Calculated properties

GGA-PBEsol run on copper ditelluride [Pnma] finished: V/N = 23.2 Å3/atom